DFT results

Within HSE06 hybrid DFT, Lu4FeZn3 in No. 123 is found to have a volume of 20.5 Å³ per atom.
Ir2Co3Rh in No. 25 was studied in r2SCAN meta-GGA, where its volume equals 12.7 Å³ per atom.
Within r2SCAN meta-GGA, ZrPtGe2 in No. 129 (at 8 GPa) is found to have a volume of 16.5 Å³ per atom.
Ta8Si in No. 139 was studied in mBEEF, where its volume equals 16.9 Å³ per atom.
Hf2N (dihafnium nitride) in No. 141 (+2.4% uniaxial strain along [110]) was studied in PET-OMat-S (machine-learned potential), where its volume equals 15.9 Å³ per atom.
Ce4CuPt3In2 in No. 38 was studied in r2SCAN meta-GGA, where its volume equals 22.8 Å³ per atom.
Within DFT (PBEsol), SnGe2SiO8 in No. 65 (-0.8% uniaxial strain along [010]) is found to have a volume of 9.6 Å³ per atom.
Within DFT (PBEsol), Al2TaNbO8 in No. 3 is found to have a volume of 10.0 Å³ per atom.